Calculated properties

Within r2SCAN, GaAs in F-43m (under a constant hydrostatic tension of 2 GPa, in tension along [100], other stresses relaxed, stress and strain counted from the hydrostatic state) is found to have a separation of the gallium–arsenic neighbours most extended by the load at 0% applied tensile strain of 2.480 Å, a separation of the gallium–arsenic neighbours most extended by the load at 1% applied tensile strain of 2.483 Å, a separation of the gallium–arsenic neighbours most extended by the load at 2.5% applied tensile strain of 2.490 Å, a separation of the gallium–arsenic neighbours most extended by the load at 5% applied tensile strain of 2.502 Å, a separation of the gallium–arsenic neighbours most extended by the load at 7.5% applied tensile strain of 2.516 Å and a separation of the gallium–arsenic neighbours most extended by the load at 10% applied tensile strain of 2.531 Å.